Simulation summary

compound & symmetry & theory & share of the positive part of the expansion at 300 K that modes with a negative Grüneisen parameter cancel, by r2SCAN [%] & mean linear thermal expansion at 300 K in the full quasi-harmonic approximation by r2SCAN [10⁻⁶/K] & adiabatic warming under pressure at 300 K by r2SCAN [K/GPa] \\
\hline
CuSn$_{2}$As$_{3}$ & Cc, No. 9 & r2SCAN meta-GGA & 16 & 7.5 & 4.22 \\